DFT results

ThGe2 (space group I4_1/amd)
functional: r2SCAN+SOC
DOS within ~0.2 eV of EF: 0.516 states/eV per atom

WSiC2 (space group P6_3mc), (11-20) face, slab thickness = 7.7 Å
functional: PBEsol
DOS within ~0.2 eV of EF: 0.301 states/eV per atom

AgAuSSe (space group R3m), (11-20) face, slab thickness = 6.0 Å
functional: LDA
remark: doubtful
DOS within ~0.2 eV of EF: 0.409 states/eV per atom

L21 MnCo2Sb
functional: r2SCAN+rVV10
remark: doubtful
DOS within ~0.2 eV of EF: 0.189 states/eV per atom
degree of spin polarisation around EF: 99.95 %

AuAl, (100) film, slab thickness of about 13 Å
functional: r²SCAN
DOS within ~0.2 eV of EF: 0.251 states/eV per atom

Heusler LiPd2Ga, (110) face, slab thickness = 10.5 Å
functional: PBEsol
DOS within ~0.2 eV of EF: 0.349 states/eV per atom

NbMo (space group Cmmm)
functional: PBE
DOS within ~0.2 eV of EF: 0.603 states/eV per atom
mean Fermi speed: 7.932 10⁵ m/s

PtNiAl2 (space group I4/mmm), (100) face, slab thickness = 4.1 Å
functional: PBEsol
DOS within ~0.2 eV of EF: 0.575 states/eV per atom

1T-NbSe2 (space group P-3m1), sheet, 2 layers
functional: LDA
DOS within ~0.2 eV of EF: 0.568 states/eV per atom

CoNi2Si6 (space group Immm), (001) face, slab thickness = 11.3 Å
functional: PBEsol
DOS within ~0.2 eV of EF: 0.210 states/eV per atom

VPt3 (space group Pm-3m), (111) surface, 6.7 Å film
functional: BLYP
DOS within ~0.2 eV of EF: 1.263 states/eV per atom
degree of spin polarisation around EF: 46.08 %
largest single-site spin moment (m_max): 1.581 Bohr magnetons

ordered Hf0.5Ti0.5N (space group Pmmn), (001) face, slab thickness = 6.2 Å
functional: PBE
DOS within ~0.2 eV of EF: 0.474 states/eV per atom

HfZrSe2Te2 (space group Pm)
functional: rev-vdW-DF2
DOS within ~0.2 eV of EF: 0.207 states/eV per atom

WMoVS6 (space group Cm)
functional: r2SCAN+rVV10
DOS within ~0.2 eV of EF: 0.343 states/eV per atom

CoAuCuIn (space group F-43m)
functional: AM05
DOS within ~0.2 eV of EF: 0.785 states/eV per atom
mean Fermi speed: 3.844 10⁵ m/s

Ti2SiGe (space group C2/m)
functional: PBE
DOS within ~0.2 eV of EF: 0.562 states/eV per atom
mean Fermi speed: 3.220 10⁵ m/s

Ir2Pd (space group I4/mmm)
functional: PBE
DOS within ~0.2 eV of EF: 1.334 states/eV per atom
mean Fermi speed: 3.830 10⁵ m/s

3R-NbS2 (space group R3m)
functional: PBE+D3(BJ)
DOS within ~0.2 eV of EF: 0.861 states/eV per atom
mean Fermi speed: 2.495 10⁵ m/s

CoSi2, (111) film, about 9 Å thick, with V for the outermost Si
functional: PBEsol
remark: doubtful
DOS within ~0.2 eV of EF: 0.505 states/eV per atom

Al2Ru (space group Fm-3m), (111) face, slab thickness = 13.3 Å
functional: LDA
DOS within ~0.2 eV of EF: 0.391 states/eV per atom

Li2IrGa (space group F-43m), (110) face, slab thickness = 6.3 Å
functional: r²SCAN
DOS within ~0.2 eV of EF: 0.216 states/eV per atom

RuRhAgAl (space group F-43m)
functional: PBE
DOS within ~0.2 eV of EF: 1.221 states/eV per atom
mean Fermi speed: 2.823 10⁵ m/s
shear modulus (VRH average): 58.85 GPa
Hill-averaged Young's modulus: 159.3 GPa
elastic stiffness constant C11: 217.6 GPa
elastic stiffness constant C12: 162.5 GPa

face-centered cubic Zr, (111) face, slab thickness = 5.1 Å
functional: PBE
DOS within ~0.2 eV of EF: 1.935 states/eV per atom

TiPdSi2 (space group P21/m)
functional: vdW-DF-cx
DOS within ~0.2 eV of EF: 0.328 states/eV per atom